Calculated properties

With r2SCAN meta-GGA, we obtain for orthorhombic Ta2WSi6 (space group C222, #21) a volume of 14.0 Å³ per atom.
With vdW-DF-cx, we obtain for NbNS4 (space group P-1) a volume of 22.6 Å³ per atom.